Simulation summary

DFT-HSE06 gives the (v_Si + Li_i) complex in silicon (Si) (remark: the atom fills the vacancy) a binding energy (energy released on pairing) for v_Si^- + Li_i^+ → (v_Si–Li_i)^0 of 1.05 eV.